AgCuIrO4 [Imma] was studied in r2SCAN+U, where its mean Ag Bader volume equals 18.2 Å3, its mean Cu Bader volume equals 10.5 Å3, its mean Ir Bader volume equals 12.0 Å3 and its mean O Bader volume equals 11.4 Å3.
YZnSn2 [P4/nmm] was studied in r²SCAN, where its average partial charge on yttrium by Bader partitioning equals 1.55 e, its average partial charge on zinc by Bader partitioning equals -0.19 e and its average partial charge on tin by Bader partitioning equals -0.68 e.
Sc2HfPt2 [P4/mbm] was studied in r²SCAN, where its hyperbolic window width equals 0.00 eV and its mean interband ε″ (800–2500 nm) equals 44.
CuAg2Au9 [P4/mmm] was studied in r²SCAN, where its spectral reflectance R(λ) at 450 nm equals 43 %, its spectral reflectance R(λ) at 550 nm equals 60 %, its spectral reflectance R(λ) at 633 nm equals 88 % and its spectral reflectance R(λ) at 650 nm equals 90 %.